Computed values

When the Sc4Ni3Ir(110) surface (space group No. 229) is calculated with r²SCAN (remark: on the ScNi side of (110), C next to Sc, H to Ni and Sc), the barrier to splitting gaseous CH4 in r2SCAN is 0.496 eV, the barrier to splitting adsorbed CH4 in r2SCAN is 0.61 eV and the transition-state energy for splitting CH4 in r2SCAN is 0.50 eV.
When the SmPtGa4(010) surface (space group No. 63) is calculated with r²SCAN (remark: on (010), C next to Sm, H to Ga and Sm), the barrier to splitting gaseous CH4 in r2SCAN is 0.895 eV, the barrier to splitting adsorbed CH4 in r2SCAN is 1.06 eV and the transition-state energy for splitting CH4 in r2SCAN is 0.90 eV.
When the MnRuSn4(110) surface (space group No. 97) is calculated with r²SCAN (remark: on the second side of (110), next to Ru), the barrier to splitting gaseous CH4 in r2SCAN is 1.35 eV and the transition-state energy for splitting CH4 in r2SCAN is 1.35 eV.
When the Ti5Ta(0001) surface (space group No. 189) is calculated with r²SCAN (remark: on the Ti side of (0001), next to Ti), the barrier to splitting gaseous CH4 in r2SCAN is 0.177 eV, the barrier to splitting adsorbed CH4 in r2SCAN is 0.33 eV, the transition-state energy for splitting CH4 in r2SCAN is 0.18 eV and the energy of CH4's fragments side by side in r2SCAN is -1.61 eV.
When the AgHg2GaSe4(102) surface (space group No. 121) is calculated with r²SCAN (remark: on (102), C next to Ga, H to Ga and Se), the barrier to splitting gaseous CH4 in r2SCAN is 1.729 eV, the barrier to splitting adsorbed CH4 in r2SCAN is 1.82 eV and the transition-state energy for splitting CH4 in r2SCAN is 1.73 eV.
We ran r²SCAN on the (111) surface of Sr2Ir2O7 (space group Fd-3m) (remark: on the second side of (111), with the saddle 0.20 eV below the gas) and found that its barrier to splitting gaseous CH4 in r2SCAN is 0.00 eV.
When the Cs3AuGe4(110) surface (space group No. 59) is calculated with r²SCAN (remark: on (110), C next to Cs, H to Cs and Ge), the barrier to splitting gaseous CH4 in r2SCAN is 1.957 eV, the energy of CH4's fragments side by side in r2SCAN is 1.49 eV and the transition-state energy for splitting CH4 in r2SCAN is 1.96 eV.
We ran r²SCAN on the Ti5In(010) surface (space group No. 65) (remark: on the Ti side of (010), next to Ti) and found that its barrier to splitting gaseous CH4 in r2SCAN is 0.61 eV, its energy of CH4's fragments side by side in r2SCAN is -0.91 eV and its transition-state energy for splitting CH4 in r2SCAN is 0.61 eV.